Computed values

PBEsol (partly with r2SCAN force constants) + T-matrix and Boltzmann transport predicts that a La-for-C substitution in β-SiC (defect charge +3, La in a relaxed off-site position, scattering by free carriers excluded, 1e20 defects per cm³) (remark: the same calculation in r2SCAN missed its lab check on dopants that give free carriers; the defect's scattering is probably a little low; may not be converged in the phonon mesh; from a small supercell, whose images affect the defect strongly) has a lattice thermal conductivity at 200 K of 148 W/(m K), a lattice thermal conductivity at 400 K of 102 W/(m K) and a lattice thermal conductivity at 600 K of 79.9 W/(m K).